Simulation summary

MS1 run on Ba3SrCa2Tc2O12 (P-4) (remark: doubtful: it includes the strain energy of another functional's geometry) finished: ΔE_mix vs. I4/m Ba2CaTcO6 and I4/m Sr2CaTcO6 = 5.226 meV atom⁻¹